| Crystal | Space group | Theory | Result |
|---|---|---|---|
| V5Sn | Cmmm | r2SCAN | magnetic moment 0.00 μB per atom |
| KGeP | No. 186 | r²SCAN+rVV10 | magnetic moment 0.00 μB per atom |
| Ca2GaSbO6 | No. 148 | r2SCAN | formation energy -2.47 eV per atom |
| BaSr2MgSi2O8 | No. 164 | r2SCAN | shear modulus 70 GPa; Young's modulus 173 GPa |